Simulation summary

niobium molybdenum sulfide NbMoS₄, sulfur-site arsenic (next to 2 Mo and 1 Nb) in a sheet, dopant: As, 12.5%
functional: DFT-PBEsol
remark: doubtful: the average over energy may be far from the value at the Fermi level itself, and can even change the other way
density of states N(E) averaged over approximately EF ± 0.4 eV: 0.569 states/eV per atom

titanium tantalum carbide TiTaC₂ [P4/mmm, no. 123], tantalum-site zirconium, 1 out of 8
functional: DFT-r2SCAN
remark: doubtful
density of states N(E) averaged over approximately EF ± 0.4 eV: 0.250 states/eV per atom

RuCuAl₄ intermetallic [P4/mmm, no. 123], neutral antisite copper on the aluminum sublattice, 24-atom supercell
functional: DFT-PBE
density of states N(E) averaged over approximately EF ± 0.4 eV: 0.383 states/eV per atom

Ga₂SbBi [R3m, no. 160], neutral bismuth vacancy defect, 28-atom supercell
functional: DFT (LDA)
density of states N(E) averaged over approximately EF ± 0.4 eV: 0.233 states/eV per atom

C15 ZrV2 [Fd-3m], Sc substituting for Zr, 1 in 8
functional: DFT-PBEsol
density of states N(E) averaged over approximately EF ± 0.4 eV: 1.795 states/eV per atom

CaIn2Si2 [P4mm], Mg substituting for In, 25% Mg
functional: WC
remark: doubtful
density of states N(E) averaged over approximately EF ± 0.4 eV: 0.298 states/eV per atom

Mo₄Ge₅Si₃ [Pm, no. 6]
functional: PW91
density of states N(E) averaged over approximately EF ± 0.4 eV: 0.126 states/eV per atom

C15 CaNi2 [Fd-3m], Mn substituting for Ni, 6.25% Mn
functional: DFT-PBE
density of states N(E) averaged over approximately EF ± 0.4 eV: 0.777 states/eV per atom
spin polarisation of the electronic states near the Fermi level: -5.17 %
net spin magnetization integrated over the cell: 3.921 Bohr magnetons
maximum site-projected spin moment: 3.135 Bohr magnetons

SnGe [F-43m], Bi substituting for Sn, 1 in 16
functional: DFT-r2SCAN
density of states N(E) averaged over approximately EF ± 0.4 eV: 0.120 states/eV per atom

Au₃Zn intermetallic [P6̄m2, no. 187]
functional: DFT-PBE
density of states N(E) averaged over approximately EF ± 0.4 eV: 0.304 states/eV per atom

hcp Zn [P63/mmc]
functional: RPBE
density of states N(E) averaged over approximately EF ± 0.4 eV: 0.259 states/eV per atom

cubic Laves phase Al₂Y, aluminum-site lead, 1 out of 16
functional: DFT-PBE
density of states N(E) averaged over approximately EF ± 0.4 eV: 0.465 states/eV per atom

6R-CaSi₂
functional: r2SCAN+D3(BJ)
density of states N(E) averaged over approximately EF ± 0.4 eV: 0.148 states/eV per atom

RbCd4As3 [R-3m]
functional: DFT-PBEsol
density of states N(E) averaged over approximately EF ± 0.4 eV: 0.082 states/eV per atom

IrCoCuAl₃ intermetallic [P4mm, no. 99], aluminum-site cadmium (next to 4 Cu and 4 Ir), 1 out of 12
functional: DFT (LDA)
density of states N(E) averaged over approximately EF ± 0.4 eV: 0.337 states/eV per atom
net spin magnetization integrated over the cell: 0.012 Bohr magnetons
maximum site-projected spin moment: 0.003 Bohr magnetons

ZnBi [Pbca]
functional: DFT-PBE
density of states N(E) averaged over approximately EF ± 0.4 eV: 0.164 states/eV per atom

hafnium zirconium nitride HfZr₂N₃ [P6̄m2, no. 187], hafnium-site tungsten, dopant: W, 25%
functional: DFT-PBE
density of states N(E) averaged over approximately EF ± 0.4 eV: 0.302 states/eV per atom

palladium niobium sulfide PdNb₂S₆, neutral niobium vacancy defect in a sheet, 27-atom supercell
functional: DFT-r2SCAN
remark: doubtful: the average over energy may be far from the value at the Fermi level itself, and can even change the other way
density of states N(E) averaged over approximately EF ± 0.4 eV: 0.178 states/eV per atom

L12 PbPt₃ [Pm3̄m, no. 221]
functional: DFT-r2SCAN
density of states N(E) averaged over approximately EF ± 0.4 eV: 0.277 states/eV per atom

Nb₂Hf₂CN₃ [Pm, no. 6], niobium-site lead (next to 2 C and 4 N), 1 out of 8
functional: DFT-PBEsol
density of states N(E) averaged over approximately EF ± 0.4 eV: 0.260 states/eV per atom

lithium copper zirconium sulfide LiCuZr₄S₈ [I4̄m2, no. 119], neutral sulfur vacancy defect (next to 1 Li and 3 Zr), 28-atom supercell
functional: DFT-PBE
remark: doubtful: the average over energy may be far from the value at the Fermi level itself, and can even change the other way
density of states N(E) averaged over approximately EF ± 0.4 eV: 0.444 states/eV per atom

Pt₂GeSi [Pmn2₁, no. 31]
functional: DFT-r2SCAN
density of states N(E) averaged over approximately EF ± 0.4 eV: 0.239 states/eV per atom

zirconium titanium nitride Zr₂Ti₃N₅ [R3̄m, no. 166]
functional: DFT (LDA)
density of states N(E) averaged over approximately EF ± 0.4 eV: 0.387 states/eV per atom

ThIrGa intermetallic [P31m, no. 157], iridium-site silver (next to 3 Ga and 6 Th), 1 out of 9
functional: r2SCAN+SOC
density of states N(E) averaged over approximately EF ± 0.4 eV: 0.569 states/eV per atom

titanium cobalt nickel silicide Ti₂CoNiSi₂ [P2₁/m, no. 11]
functional: DFT-PBE
density of states N(E) averaged over approximately EF ± 0.4 eV: 0.725 states/eV per atom

NbZr₂CN₂ [Imm2, no. 44]
functional: DFT-r2SCAN
density of states N(E) averaged over approximately EF ± 0.4 eV: 0.318 states/eV per atom

Ti₄CN₃ [R3̄m, no. 166], carbon-site chlorine, 1 out of 4
functional: DFT-r2SCAN
density of states N(E) averaged over approximately EF ± 0.4 eV: 0.365 states/eV per atom

ThNi [Pnma], Cu substituting for Ni (site 2 of 2), 1 in 16
functional: DFT-r2SCAN
density of states N(E) averaged over approximately EF ± 0.4 eV: 0.867 states/eV per atom

Nb₃TaPN₃ [Pm, no. 6], nitrogen-site carbon (site 2 of 3), 1 out of 12
functional: DFT-r2SCAN
density of states N(E) averaged over approximately EF ± 0.4 eV: 0.239 states/eV per atom

lanthanum iron antimonide LaFe₄Sb₁₂ [Im3̄, no. 204], neutral interstitial boron, 34-atom supercell
functional: DFT-PBEsol
density of states N(E) averaged over approximately EF ± 0.4 eV: 0.268 states/eV per atom
spin polarisation of the electronic states near the Fermi level: 4.23 %

Heusler MnCo2Si [Fm-3m], Fe substituting for Co, 25% Fe
functional: DFT (LDA)
density of states N(E) averaged over approximately EF ± 0.4 eV: 0.618 states/eV per atom
spin polarisation of the electronic states near the Fermi level: 49.51 %
net spin magnetization integrated over the cell: 8.995 Bohr magnetons
maximum site-projected spin moment: 2.638 Bohr magnetons

HfNbCN [R3m], neutral B interstitial, 28-atom cell
functional: DFT (LDA)
density of states N(E) averaged over approximately EF ± 0.4 eV: 0.313 states/eV per atom